{"compound": "Zr6NiTe2", "space_group": "P-62m", "method": "hybrid DFT (HSE06)", "computed band gap [eV]": 0.0}
{"compound": "Al3As2Sb", "space_group": "I-4m2", "system": "neutral Al vacancy (next to 4 As), 54-atom cell", "method": "DFT (r2SCAN)", "mean outward shift of the defect site's first shell of neighbours [Å]": -0.007, "largest shift of a host atom [Å]": 0.064}